First-principles data

Crystal  Symmetry  System  Method  Remark  Change in formation energy at a hydrostatic volume change of -1.5% [meV]  Change in formation energy at a hydrostatic volume change of +1.5% [meV]  Change in formation energy at -2% biaxial strain in the (001) plane [meV]  Change in formation energy at +2% biaxial strain in the (001) plane [meV]  Change in formation energy at -1% strain under uniaxial stress along [100] [meV]  Change in formation energy at +1% strain under uniaxial stress along [100] [meV]
rock-salt TiN  Fm-3m  Re on Ti's site  DFT-PBEsol  not checked against measurements  20  -17  48  -37  9  -10